DFT results

According to PBEsol on r2SCAN geometries, F on O's site (1.1 Å outside the electrode's outer plane that the polarization points towards; nearest its centre are F at 0.0 Å, Zr at 2.2 Å and Ti at 2.2 Å) in a stack of orthorhombic Hf0.5Zr0.5O2 between TiN(111) electrodes (remark: atoms' shifts narrowly missed their lab check; one small model of the interface; includes a wider rearrangement of the stack; atoms move off their sites; the stack's own moments are left out) has a defect-induced initial-state Zr 3d core-level shift for one atom 2.2 Å from the defect center of 0.19 eV, a defect-induced initial-state Ti 2p binding-energy shift for one atom 2.2 Å from the defect center (3rd highest value among 3 site types at that distance) of -0.42 eV, a change in Ti 2p binding energy on introducing the defect (initial-state model, single-atom value, 2nd highest among 3 kinds of site 2.2 Å from the defect centre) of -0.19 eV, an initial-state Ti 2p core-electron binding energy shift (ΔCEBE) induced by the defect on one atom lying 2.2 Å from its centre, the highest in value of 3 classes at that radius of -0.08 eV, a defect-induced initial-state O 1s core-level shift for one atom 2.6 Å from the defect center of -0.01 eV and a defect-induced initial-state O 1s core-level shift for one atom 2.7 Å from the defect center of 0.01 eV.